Calculated properties

When a Ga atom (neighbours O at 1.81, 1.87, 1.88 and 1.93 Å; nearest metal Ga at 2.99 Å; 4.33 Å from the defect) at an O vacancy holding one H (charge 0; as H on metal; the missing O was bonded to 3 Ga; nearest metals Ga at 1.5 Å, Ga at 1.7 Å, Ga at 2.7 Å, Ga at 2.8 Å and Ga at 3.4 Å) in Ga2O3 with an amorphous structure is calculated with r²SCAN (remark: not checked against measurements; a learned potential made the glass; this method's Ga and In couplings were 30 to 70% too small in two measured radicals; the isotropic part lacks core polarization; this form is never the stable one in HSE06), the ⁶⁹Ga isotropic hyperfine coupling constant is 95.0 MHz, the ⁶⁹Ga principal hyperfine coupling (smallest in magnitude) is 91.0 MHz, the intermediate-magnitude principal value of the ⁶⁹Ga hyperfine tensor is 92.0 MHz and the principal ⁶⁹Ga hyperfine coupling constant of largest magnitude is 101 MHz.